First-principles data

BaO₅RhSr₂ (Immm, orthorhombic), In(Rh) center, on 1 of 4 sublattice sites
functional: GGA-PBEsol
substitutional energy: -0.65 eV

Pd3CuIn2 (P4/mmm), (110) surface, 9.2 Å film
functional: PET-OMat-S (machine-learned potential)
surface energy γ: 0.84 J/m^2

Ta3Nb2Fe (Cmmm), (100) surface, 9.0 Å film
functional: r²SCAN
work function φ: 4.56 eV

Na2Al2SSe3 (C2), Sb substituting for S, 1 in 6
functional: rev-vdW-DF2
remark: doubtful: it includes the strain energy of another functional's geometry
substitutional energy: 3.42 eV

NbSe₂ (P6₃/mmc, hexagonal), P(Se) center (site 2 of 2), on 1 of 32 sublattice sites
functional: rVV10
density of states within about 0.4 eV of the Fermi energy: 0.646 states/eV per atom

chalcopyrite CdGeAs2 (I-42d), Ag substituting for Ge, 1 in 8
functional: MACE-MPA-0 (machine-learned potential)
substitutional energy: 1.27 eV

Ba₂Cu₂Se₂Te (P1̄, triclinic)
functional: HSE
remark: doubtful: a reported test of magnetic order or of stability may not show what is said of it
calculated E_gap: 1.30 eV

Sc4ZrNi2Bi (Fmmm), Ag substituting for Bi, 1 in 4
functional: r²SCAN
substitutional energy: 1.38 eV